{"formula": "R-3m RbErO2 (10-14)/I41/amd TiO2 (101) junction", "xc": "r2SCAN+rVV10 with HSE06 band edges", "remark": "4f levels left out", "barrier height for holes going from RbErO2 to TiO2 [eV]": 1.72, "barrier height for electrons going from TiO2 to RbErO2 [eV]": 3.22}
{"formula": "P63mc GaN (11-20)/P42/nmc ZrO2 (100) junction", "xc": "r2SCAN+rVV10 with HSE06 band edges", "barrier height for holes going from GaN to ZrO2 [eV]": 1.89, "barrier height for electrons going from ZrO2 to GaN [eV]": -0.604, "expt.": "the interface of GaN with ZrO2: valence band offset 1 eV (GaN's edge is the higher, film, ZrO2 by atomic layer deposition, XPS), conduction band offset 1.2 eV (ZrO2's edge is the higher, film, ZrO2 by atomic layer deposition, XPS)"}